First-principles data

Task: estimate the DFT (PBE) result for a neutral Bi interstitial (Biᵢ) in ordered K₀.₅Li₀.₅BiO₃ (R3) (30-atom supercell, elemental reference states) (remark: doubtful: it includes the strain energy of another functional's geometry).
Answer: E_f -1.9 eV

Q: What does DFT (PBEsol) give for an ultrathin sheet of BiSbO₂Br₂?
A: The maximum phonon frequency at Γ (simulation cell) is 527.6 cm-1.

Q: What does DFT (PBEsol) give for a (001)-oriented surface of PdNiSi₂ (P2₁) (9.3 Å thick)?
A: The work function Φ is 4.7 eV.

Task: estimate the DFT (PBE) result for a Mn dopant on an Ir site (Mn_{Ir}) (next to 4 Co and 8 Ir) in CoIr (P4/nmm) (Mn doping level: 12.5%).
Answer: a 2.685 angstrom, c 14.09 angstrom, mean dopant-site bond length (CN = 12) 2.664 angstrom and ΔV_atom/V_atom -1.055 %